First-principles data

Within RPBE-D3//r2SCAN+rVV10, octafluorocyclobutane adsorbed on Si0.5Ge0.5(100)-(2×1), with one H on each dimer atom (intact molecule, surface coverage 0.82 nm^-2) (remark: not checked against measurements; one random arrangement of the alloy) is found to have an adsorption energy, negative when adsorption is favourable of -0.17 eV. Within r2SCAN ΔSCF on r2SCAN+rVV10 geometries, a surface Al atom (bonded to 5 O, and to O of the adsorbate; 2.0 Å below the adsorbate-free surface's top heavy atom) beside intact adsorbed RuCpEt(CO)2 on amorphous Al₂O₃ with a surface OH density of 7.2 nm⁻² (adsorbed at a surface density of 0.90 × 10¹⁴ per cm²) (remark: its lab check passed, but had no case like this; one small patch, and a learned potential made the glass; the surface is metastable, as it has a lower form; its calibration, in a metal, may not carry over) is found to have an Al 2p3/2 binding energy (referenced to the vacuum level of the adsorbate-free surface, calibrated to one measured line) of 80.03 eV.